Compound	Space group	Method	Result
chalcopyrite magnesium germanium phosphide	-	MGGAC	lowest photon energy hν with α ≥ 10 μm⁻¹ 3.127 eV; reflectance at 589 nm 24.43 %; index of refraction at 589 nm 2.955; optical constant k at λ = 589 nm 0.000; index of refraction at 193 nm 2.091; optical constant k at λ = 193 nm 2.446
triclinic CH₂N₄	No. 1	HSE06+D3	calculated minimum direct energy gap 7.134 eV; harmonic average of the effective mass of holes over crystal directions 4.476 m₀